Calculated properties

Formula  Space group  System  Theory  Remark  Result  measured
cubic ordered Zn2Si0.5Ge0.5O4  F-43m, no. 216  -  r2SCAN+D3(BJ)  -  relative permittivity εr (electronic contribution, averaged over directions) 3.872; mean long-wavelength refractive index 1.968; refractive index difference ne − no 0.000  -
K2Pd3Se4  Fmmm  -  r2SCAN+D3(BJ)  doubtful  relative permittivity εr (electronic contribution, averaged over directions) 7.834; mean long-wavelength refractive index 2.799  -
orthorhombic Zn2GeO4  Cmc21, no. 36  -  DFT-PBEsol  -  relative permittivity εr (electronic contribution, averaged over directions) 4.952; mean long-wavelength refractive index 2.225  Zn2GeO4 (hexagonal, R-3): refractive index = 1.802 (at 589 nm, along c)
rhombohedral RbCd2BO3Cl2  R32, no. 155  -  DFT (r2SCAN)  -  relative permittivity εr (electronic contribution, averaged over directions) 2.400; mean long-wavelength refractive index 1.549; refractive index difference ne − no -0.003  -
monoclinic ordered K1.5Na0.5HOCl  Pm, no. 6  -  r2SCAN+D3(BJ)  -  relative permittivity εr (electronic contribution, averaged over directions) 2.282; mean long-wavelength refractive index 1.511  -
orthorhombic LaCN2F  Cmcm, no. 63  -  DFT-PBEsol  -  relative permittivity εr (electronic contribution, averaged over directions) 4.435; mean long-wavelength refractive index 2.106  -
tetragonal Ba5Au2O8  I4/mmm, no. 139  -  DFT-PBEsol  doubtful  relative permittivity εr (electronic contribution, averaged over directions) 4.982; mean long-wavelength refractive index 2.232  -
KGaSbH  R3m  -  DFT-PBEsol  doubtful  relative permittivity εr (electronic contribution, averaged over directions) 8.982; mean long-wavelength refractive index 2.997  -
In3Al2P5  I-4m2  +1% biaxial strain in the (001) plane  DFT-PBEsol  doubtful  relative permittivity εr (electronic contribution, averaged over directions) 9.932; mean long-wavelength refractive index 3.151  -
tetragonal Cs3TlCl4  I4/mmm, no. 139  -  DFT (r2SCAN)  -  relative permittivity εr (electronic contribution, averaged over directions) 2.649; mean long-wavelength refractive index 1.628; refractive index difference ne − no 0.001  -
orthorhombic BaRaSe2  Pmmm, no. 47  3/3 superlattice  DFT-PBEsol  -  relative permittivity εr (electronic contribution, averaged over directions) 5.409; mean long-wavelength refractive index 2.326  -
orthorhombic ordered Mg0.5Hg0.25Zn0.25Te  Pmm2, no. 25  -  DFT-PBEsol  doubtful  relative permittivity εr (electronic contribution, averaged over directions) 8.389; mean long-wavelength refractive index 2.896  -